{"formula": "silver magnesium neptunium sulfide Ag₂MgNpS₄", "sg": "P2/m, No. 10", "xc": "r2SCAN meta-GGA", "sizes of spin moments (with spin-orbit coupling, Np) [μB]": 2.80}
{"formula": "yttrium manganese carbide Y₁₀Mn₁₃C₁₈", "sg": "I4̄3m, No. 217", "xc": "r2SCAN meta-GGA", "electrons per atom (filled shells, Y 4d)": 2.0, "electrons per atom (filled shells, Mn 3d)": 5.7, "band centre from the Fermi level (filled shells, Mn 3d) [eV]": -2.88, "electrons per atom (filled shells, C 2p)": 3.3, "band centre from the Fermi level (filled shells, C 2p) [eV]": -3.87}